{"compound": "CTe2", "space_group": "Cmce", "method": "HSE06+D3", "V/N [Å^3/atom]": 37.4}
{"compound": "ZrTiN2", "space_group": "C2/m", "system": "-1.5% uniaxial strain along [100]", "method": "PET-OMat-S (machine-learned potential)", "strain-induced change in total energy [meV per atom]": 2.398, "uniaxial stress (tension positive) [GPa]": -4.633}
{"compound": "GdScP2", "space_group": "R-3m", "method": "PBEsol+SOC", "density of states within about 0.2 eV of the Fermi energy [states/eV per atom]": 0.134, "maximum atom-resolved spin moment [μ_B]": 6.746, "maximum magnitude of the site-projected orbital moment [μ_B]": 0.026}
{"compound": "TiNi2Al5", "space_group": "P2/m", "method": "MACE-MPA-0 (machine-learned potential)", "polycrystalline shear modulus in the Voigt-Reuss-Hill approximation [GPa]": 48.02, "Hill-averaged Young's modulus [GPa]": 126.9, "ν_VRH": 0.321, "vL (polycrystal) [km/s]": 6.434, "transverse wave speed cT in a polycrystalline solid [km/s]": 3.302, "θD from the mean sound velocity [K]": 455.3}